DFT results

Calculations on N on Se's site in CsTbZnSe3 [Cmcm] (site 4c at 0 0.95 0.25, in the growth that favours it most) with r2SCAN+rVV10 with HSE06 band edges (remark: further charges may be stable) yield a defect formation energy with EF halfway between the VBM and CBM of 1.26 eV. Calculations on H at an interstitial site (H_i) in KTaP2O6(P2O7) [No. 19] with r2SCAN with HSE06 band edges yield a full width at half maximum of the emission band at 300 K for hole capture at charge 0 of 0.81 eV. Calculations on the Pb3O4 (110) surface [No. 55] (outermost layer O, subsurface 2 Pb, from the bulk band edges) with r2SCAN yield an ionization energy of 5.27 eV. Calculations on a Ca monovacancy (VCa) in aragonite CaCO3 (Δμ at the growth limit of lowest defect ΔHf) with r2SCAN with HSE06 band edges (remark: further charges may be stable) yield a defect formation energy with EF halfway between the VBM and CBM of 0.27 eV. With HSE06, we obtain for O on N's site next to O on N's site in wurtzite AlN [P63mc] a pair binding energy for O_N^{+} + O_N^{+} → (O_N-O_N)^{2+} (positive if bound) of -0.56 eV, a pair binding energy for O_N^{-} + O_N^{+} → (O_N-O_N)^{0} (positive if bound) of 1.20 eV and a pair binding energy for O_N^{-} + O_N^{-} → (O_N-O_N)^{2-} (positive if bound) of 0.57 eV. Calculations on antisite Ti on the Sr sublattice (TiSr) in cubic SrTiO3 with HSE06 (remark: further charges may be stable; The perfect crystal gains by a distortion that a defect or a carrier set off in another calculation, so it is probably unstable at 0 K, and these numbers are for the undistorted form) yield a (+/2+) double donor level above the valence band of 2.64 eV and a (+/2+) double donor level below the conduction band of 0.70 eV. With HSE06, we obtain for the AgPdRhO4 (001) surface [No. 74] (outermost layer 2 O, subsurface 2 Rh, from the bulk band edges) a conduction band minimum below the vacuum level of 4.82 eV. With r2SCAN, we obtain for a dilute Ge solute in Bi2Ir2O7 [Fd-3m] (remark: it replaces Bi; with a chemical potential of -1.61 eV for the replaced atom) a solution energy relative to the elemental solute of -2.85 eV. Calculations on the (20-1) surface plane of Ag2CrO2(PO4) [No. 12] (outermost layer 2 Ag, subsurface O) with r2SCAN yield an E − E_VBM of occupied surface states of 0.30 eV and a direction-averaged surface stress (tensile positive) of -0.4 N/m. Calculations on Ni incorporated on the Zr sublattice (NiZr) in tetragonal ZrO2 (Δμ at the growth limit of lowest defect ΔHf) with r2SCAN with HSE06 band edges (remark: further charges may be stable) yield an E_form at the VBM (q = -3) of 11.65 eV and an E_form at the VBM (q = -4) of 16.85 eV. With r2SCAN+rVV10 with HSE06 band edges, we obtain for a Cd monovacancy (VCd) in stannite Ag2CdSnS4 (remark: further charges may be stable) a (2-/0) transition level above the valence band of 0.54 eV and a (2-/0) transition level below the conduction band of 0.78 eV. With r2SCAN with HSE06 band edges, we obtain for N on S's site in KAg5S3 [P-62c] (site 6h at 0.45 0.22 0.25) a full width at half maximum of the emission band at 300 K for hole capture at charge -1 of 0.34 eV.